| compound | system | functional | remark | principal ²⁹Si hyperfine value (smallest in size) [MHz] | principal ²⁹Si hyperfine value (middle in size) [MHz] | principal ²⁹Si hyperfine value (largest in size) [MHz] |
|---|---|---|---|---|---|---|
| α-quartz SiO$_2$ | C$_{O}$-Zr$_{Si}$ complex, charge +1, spin 1/2, about C1 symmetry, nucleus: Si with 4 O at 1.59 to 1.65 Å, 2.73 Å from the atom with the most spin | HSE06 | a lower, rearranged state exists; the isotropic part lacks core polarization | -2.11 | -2.58 | -6.58 |